Simulation summary

A C atom (bonded to 3 H and N; one of 2 alike) of intact adsorbed 1,3-dimethylimidazol-2-ylidene on am-SiO$_2$ with a surface OH concentration of 4.1 per nm² (coverage 0.69 per nm²) was studied in r²SCAN ΔSCF on r²SCAN+rVV10 geometries (remark: its lab check passed, but had no case like this; one small patch, and a learned potential made the glass; the surface is metastable, as it has a lower form; at best metastable, as a reacted form is lower), where its C 1s binding energy (referenced to the vacuum level of the adsorbate-free surface, calibrated to one measured line) equals 292.23 eV.